{"compound": "HfZrNbN3", "space_group": "No. 156", "method": "DFT-PBEsol", "DOS within ~0.4 eV of EF [states/eV per atom]": 0.353}
{"compound": "Pt2GeSi", "space_group": "No. 31", "method": "r2SCAN+D3(BJ)", "DOS within ~0.4 eV of EF [states/eV per atom]": 0.233}
{"compound": "TaTiRu2Rh2Co2", "space_group": "Pmmm", "system": "2 + 2 superlattice", "method": "DFT-PBE", "DOS within ~0.4 eV of EF [states/eV per atom]": 1.019}
{"compound": "Ag", "space_group": "Fm-3m", "method": "PW91", "remark": "doubtful", "DOS within ~0.4 eV of EF [states/eV per atom]": 0.272}